DFT results

Task: estimate the r2SCAN result for orthorhombic MnCo (space group #65).
Answer: K$_{0}$ 144 GPa

Task: estimate the r2SCAN+U result for monoclinic Sr$_{8}$Ti$_{7}$O$_{20}$(O$_{2}$)$_{2}$ (space group #14).
Answer: ρ$_{calc}$ 4.97 g/cm3 and decomposition energy ΔE$_{d}$ (compound minus competing phases) 19 meV/atom

Q: What does r2SCAN give for tetragonal Li$_{3}$La$_{4}$CuO$_{4}$Te$_{4}$ (space group #111)?
A: The K$_{0}$ is 60 GPa.

Task: estimate the PBEsol result for KSc8B12 (space group Pmma).
Answer: mean atomic volume 14.2 Å^3/atom

Task: estimate the PBEsol result for trigonal Sr$_{3}$InGa$_{3}$O$_{6}$(AsO$_{4}$)$_{2}$ (space group #150).
Answer: K$_{0}$ 85 GPa

Q: What does r2SCAN+D4 give for rhombohedral Y$_{2}$SiTe$_{4}$ (space group #166)?
A: The ρ$_{calc}$ is 5.25 g/cm3 and the decomposition energy ΔE$_{d}$ (compound minus competing phases) is 217 meV/atom.

Q: What does HSE06 give for tetragonal BeSiAs$_{2}$ (space group #115)?
A: The mean atomic volume is 18.8 Å^3/atom.

Q: What does RPBE give for cubic Mg$_{2}$NiHg(110) surface (space group #225)?
A: The E$_{ads}$(H) from RPBE is -0.37 eV.

Task: estimate the HSE06 result for Sr3Cd3Si4O14 (space group Cm).
Answer: calculated E$_{g}$ (direct) 4.81 eV

Q: What does HSE06, with the vacuum from r2SCAN+rVV10 give for the (100) surface of orthorhombic LiMoO$_{2}$(AsO$_{4}$) (space group #33)?
A: The HSE06 ionization potential is 9.43 eV and the HSE06 electron affinity of the most stable surface is 5.29 eV.

Task: estimate the DD-RSH-CAM, as a correction to r2SCAN+rVV10 result for the (100) surface of triclinic In(SeO$_{4}$)(OH) (space group #2) (remark: about 0.9 eV less on a face of like energy).
Answer: IP (DD-RSH-CAM) 12.59 eV and EA (DD-RSH-CAM) 5.16 eV

Task: estimate the r2SCAN result for tetragonal NiCuAl$_{3}$ (space group #107).
Answer: ΔE$_{f}$ -0.30 eV per atom

Task: estimate the r2SCAN result for orthorhombic Sc$_{3}$Co$_{2}$Si$_{3}$ (space group #63) (remark: the magnetic order is undecided).
Answer: net magnetic moment μ 0.00 μB/atom

Q: What does r2SCAN+rVV10 give for orthorhombic Li$_{2}$HgCl$_{4}$ (space group #74)?
A: The energy separation to the next conduction band at the CBM is 0.34 eV, the minimum VB1–VB2 splitting over states near the VBM is 0.06 eV, the smallest principal effective mass of holes is 0.86 mₑ, the highest hole effective mass in any crystal direction is 2.70 mₑ, the magnitude of the exchange splitting of the valence band edge is 0.00 eV and the VB1–VB2 splitting at the VBM is 0.14 eV.

Q: What does HSE06 give for Sr2Ag2SeSF2 (space group P4mm)?
A: The net magnetic moment μ is 0.00 μB/atom.

Task: estimate the r2SCAN, against HSE06's band edges result for a Ga substitutional on Si (Ga$_\text{Si}$) in tetragonal AgInSiSe$_{4}$ (space group #82).
Answer: acceptor transition level relative to the valence band maximum 0.46 eV, min(E$_{T}$ − E$_{V}$, E$_{C}$ − E$_{T}$) for the deepest defect level 0.46 eV, defect PL peak position 1.58 eV and classical capture barrier height in the configuration coordinate diagram 2.62 eV

Task: estimate the r2SCAN result for cubic Ac$_{2}$Pd$_{6}$Si (space group #225).
Answer: modulus of rigidity (G) 10.4 GPa and modulus of elasticity in tension 30.4 GPa

Q: What does r2SCAN give for tetragonal VPt$_{8}$ (space group #139)?
A: The K$_{0}$ is 267 GPa.

Q: What does r2SCAN give for Pb2Si23O47(O2) (space group P1)?
A: The mean atomic volume is 15.1 Å^3/atom.

Q: What does G₀W₀@r2SCAN give for monoclinic Cs$_{2}$GeSb$_{2}$ (space group #15) (start: r²SCAN)?
A: The minimum direct band gap E$_{g}$ (G0W0 on r2SCAN) is 1.54 eV and the smallest vertical gap minus band gap by single-shot GW on r2SCAN orbitals is 0.17 eV.

Q: What does HSE06 give for CsCaAs (space group P4/nmm)?
A: The calculated energy band gap is 2.29 eV.

Q: What does r2SCAN+rVV10 give for trigonal AlSi$_{2}$C$_{2}$N (space group #156)?
A: The ρ$_{calc}$ is 3.24 g/cm3, the decomposition energy ΔE$_{d}$ (compound minus competing phases) is 34 meV/atom and the cohesive energy of the solid is 6.34 eV per atom.

Q: What does r2SCAN give for Ru2NbIn (space group Fm-3m)?
A: The K$_{0}$ is 230 GPa.

Task: estimate the r2SCAN+rVV10 result for As4SeS2 (space group Pnma).
Answer: net magnetic moment μ 0.00 μB/atom